HISS predicts that the (100) surface of InGa4P2As3 (I-4m2) (8.0 Å film) has a calculated band gap Eg of 1.92 eV.
BLYP gives Sn_Si (site 1 of 2) in Zr2Si (P31m, No. 157) (substitution level 1/9) a DOS near EF (about ±0.4 eV) of 0.847 states/eV per atom.
hybrid DFT (HSE06) predicts that Zn_Ga in Ga2BaO4 (Ama2, No. 40) (substitution level 1/12) has a calculated largest spacing between adjacent energy levels near the Fermi level of 3.654 eV, a calculated E_gap (HOMO-LUMO) of 0.935 eV, a total spin moment per cell of 1 μ_B and a highest spin magnetic moment among all atomic sites of 0.443 μ_B.
DFT (r2SCAN) gives AlZn4Au3Ca2 (P-4m2, No. 115) an a-axis length of 4.137 Å and a c of 11.41 Å.
DFT (r2SCAN) gives Ti2Zr2C3N (R-3m, No. 166) a DOS near EF (about ±0.2 eV) of 0.224 states/eV per atom.
MS-PBEl predicts that a (11-20)-oriented surface of Si5C3 (P3m1, No. 156) (thickness t = 7.9 Å) has a DOS near EF (about ±0.2 eV) of 0.228 states/eV per atom.
DFT (r2SCAN) gives W2VCN2 (P-6m2, No. 187) an a-axis length of 2.856 Å and a c of 8.278 Å.
PBEsol+DMFT predicts that Co_Al in C38-type AlMnGe (12.5% Co doping) has a largest paramagnetic-state d-shell local moment at long times of 2.206 μ_B and a largest instantaneous d-electron local moment of 2.744 μ_B.
DFT-PBEsol predicts that Ir_Ge (site 2 of 2) in 4H-Ge (substitution level 1/32) has a ΔE_sub of 0.94 eV.
DFT (r2SCAN) predicts that Fe_Al (site 3 of 8) in Al8MoTaTi2 (Pmm2, No. 25) (substitution level 1/16) has a DOS near EF (about ±0.4 eV) of 0.468 states/eV per atom, a spin polarisation near the Fermi level of -6.43 %, a total spin moment per cell of 1.485 μ_B and a highest spin magnetic moment among all atomic sites of 2.324 μ_B.
MS0 predicts that Au substituting for Cu in CuPbF6 (P-1) (1 in 4) has a calculated largest spacing between adjacent energy levels near the Fermi level of 0.631 eV and a calculated E_gap (HOMO-LUMO) of 0.631 eV.
DFT (r2SCAN) predicts that Cd_In (site 1 of 2) in InAg2 (P-62m, No. 189) (substitution level 1/9) has an a-axis length of 8.122 Å, a c of 2.979 Å, an avg. dopant–NN distance (11 neighbors) of 2.915 Å and a relative variation of the volume per atom of -0.576 %.
hybrid DFT (HSE06) gives Bi2Sn4P (R-3m, No. 166) (remark: doubtful: it includes the strain energy of another functional's geometry) a ΔHf of 0.11 eV/atom.
PET-OMAD-S (machine-learned potential) predicts that Ga3Al3AgSr (P4mm, No. 99) has a ΔHf of -0.23 eV/atom.
HSE12s gives a thin (001)-oriented layer of ordered Mg0.2Cd0.8O (thickness: approx. 9 Å) a calculated band gap Eg of 1.88 eV.
hybrid DFT (HSE06) gives ordered GaP0.75Sb0.25 (R3m, No. 160) a calculated largest spacing between adjacent energy levels near the Fermi level of 0.573 eV and a calculated E_gap (HOMO-LUMO) of 0.573 eV.
hybrid DFT (HSE06) predicts that the (10-10) surface of Y3PtAl3Si2 (P-62m) (5.9 Å film) has a calculated band gap Eg of 0.00 eV.
GAM gives ordered Zr0.5Ti0.5B2 (P6/mmm, No. 191) a calculated band gap Eg of 0.00 eV.
hybrid DFT (HSE06) gives Zr_Hf (site 1 of 2) in NbHf4C5 (C2/m, No. 12) (substitution level 1/12) a DOS near EF (about ±0.4 eV) of 0.161 states/eV per atom.
DFT (r2SCAN) gives neutral Rh_Nb in PtRh2Nb (P4/mmm, No. 123) (32 atoms/cell) a DOS near EF (about ±0.4 eV) of 0.794 states/eV per atom.
DFT-PBEsol gives a (010)-oriented surface of RuTiO3 (P21/m, No. 11) (thickness t = 11.0 Å) a surface energy of 1.51 J/m2.
hybrid DFT (HSE06) predicts that a (110)-oriented surface of Sr2P2O7 (C2/m, No. 12) (thickness t = 17.0 Å) has a calculated lowest direct bandgap of 5.641 eV.
mTASK predicts that the (110) surface of Hf2MoPd (Fm-3m) (4.6 Å film) (remark: doubtful) has a WF of 3.59 eV.
DFT (r2SCAN) predicts that a thin (10-10)-oriented layer of PbCuY (roughly 8 Å in thickness, outermost Cu sites occupied by Au) (remark: doubtful) has a DOS near EF (about ±0.2 eV) of 0.512 states/eV per atom.